First-principles data

Mg3Ag2Ga9 (space group C2/m) by HSEsol -> density of states N(E) averaged over approximately EF ± 0.4 eV 0.233 states/eV per atom
La2Cu2O5 (space group Pbam, orthorhombic), Be dopant on a Cu site, 1 in every 8 substituted by r²SCAN -> density of states N(E) averaged over approximately EF ± 0.4 eV 0.217 states/eV per atom
FeNiZn2 (space group P4mm, tetragonal), Os dopant on a Fe site, 1 in every 8 substituted by r²SCAN -> density of states N(E) averaged over approximately EF ± 0.4 eV 0.450 states/eV per atom, spin polarization P close to the Fermi level -21.39 %, total spin moment ms of the cell 23.61 μB, largest local magnetic moment (spin contribution) 2.950 μB
YAgAl2 (space group C2/m) by PBEsol -> density of states N(E) averaged over approximately EF ± 0.4 eV 0.526 states/eV per atom
B2 IrAl (space group Pm-3m, cubic), Bi dopant on an Al site, 1 in every 16 substituted by v2-sregTM -> density of states N(E) averaged over approximately EF ± 0.4 eV 0.517 states/eV per atom
CdCu2O3 (space group P2/m) by SCAN -> density of states N(E) averaged over approximately EF ± 0.4 eV 0.299 states/eV per atom
Hf2CS (space group R3m, rhombohedral), N dopant on a S site, 11.1% N-doped by r²SCAN+D3(BJ)-ATM -> density of states N(E) averaged over approximately EF ± 0.4 eV 0.141 states/eV per atom
Hf2Ta3VC6 (space group P3m1, trigonal), neutral vacancy on the C sublattice (site 2 of 6), 48-atom host supercell by HSE06 -> density of states N(E) averaged over approximately EF ± 0.4 eV 0.234 states/eV per atom
BaCaCuO3 (space group P-1), Pb substituting for Ba, 1 in 6 by rev-vdW-DF2 -> density of states N(E) averaged over approximately EF ± 0.4 eV 0.130 states/eV per atom
Sc2IrAg (space group P4/mmm), In substituting for Ir, 1 in 8 by LDA -> density of states N(E) averaged over approximately EF ± 0.4 eV 0.682 states/eV per atom
CrPd5Au6 (space group Immm, orthorhombic) by PBEsol (remark: not the ground state) -> density of states N(E) averaged over approximately EF ± 0.4 eV 0.753 states/eV per atom, spin polarization P close to the Fermi level 29.46 %, GH 48.30 GPa, isotropic Young's modulus in the Voigt–Reuss–Hill (VRH) scheme 133.2 GPa, largest local magnetic moment (spin contribution) 3.418 μB, Poisson's ratio (Voigt–Reuss–Hill average) 0.379
Mg2Pt3Si (space group R-3m, rhombohedral) by LDA -> density of states N(E) averaged over approximately EF ± 0.4 eV 0.261 states/eV per atom
FeNi6Ag (space group P4/mmm, tetragonal) by optPBE-vdW -> density of states N(E) averaged over approximately EF ± 0.4 eV 1.042 states/eV per atom, spin polarization P close to the Fermi level -50.23 %, largest local magnetic moment (spin contribution) 2.725 μB
FeSi-type PdAl, Au dopant on a Pd site, 1 in every 16 substituted by HSE06 -> density of states N(E) averaged over approximately EF ± 0.4 eV 0.174 states/eV per atom
Ta4SiC2 (space group Cmcm), neutral Ta vacancy (4-fold site), 42-atom cell by HSE06 -> density of states N(E) averaged over approximately EF ± 0.4 eV 0.278 states/eV per atom
Nb4MoS10 (space group R3m, rhombohedral), neutral vacancy on the Nb sublattice (site 3 of 4), 45-atom host supercell by rVV10 -> density of states N(E) averaged over approximately EF ± 0.4 eV 0.503 states/eV per atom
Ta3Ni (space group Pm-3n), neutral N interstitial, 32-atom cell by r²SCAN -> density of states N(E) averaged over approximately EF ± 0.4 eV 0.856 states/eV per atom
Co2AuAgSn4 (space group P2/m) by r²SCAN+rVV10 -> density of states N(E) averaged over approximately EF ± 0.4 eV 0.589 states/eV per atom
Pd2Cu3 (space group C2/m), neutral Cu vacancy (site 2 of 2), 30-atom cell by HSE06 -> density of states N(E) averaged over approximately EF ± 0.4 eV 0.207 states/eV per atom
CdPd17Te12 (space group Amm2, orthorhombic) by MS-B86bl -> density of states N(E) averaged over approximately EF ± 0.4 eV 0.509 states/eV per atom
Ca2Pd4InSn (space group P-3m1), neutral Ca-on-Sn antisite, 32-atom cell by TM -> density of states N(E) averaged over approximately EF ± 0.4 eV 0.475 states/eV per atom
MnNiCu2 (space group I-4m2) by r²SCAN -> density of states N(E) averaged over approximately EF ± 0.4 eV 0.389 states/eV per atom, spin polarization P close to the Fermi level -13.62 %, largest local magnetic moment (spin contribution) 3.814 μB
Hf2TiVO8 (space group Pmmm), Ta substituting for Hf (site 1 of 2), 1 in 6 by PBEsol -> density of states N(E) averaged over approximately EF ± 0.4 eV 0.332 states/eV per atom, spin polarization P close to the Fermi level 77.39 %, total spin moment ms of the cell 3.99 μB, largest local magnetic moment (spin contribution) 1.060 μB
TiPdNiAl (space group F-43m, cubic), neutral vacancy on the Ni sublattice, 32-atom host supercell by HSE06 -> density of states N(E) averaged over approximately EF ± 0.4 eV 0.558 states/eV per atom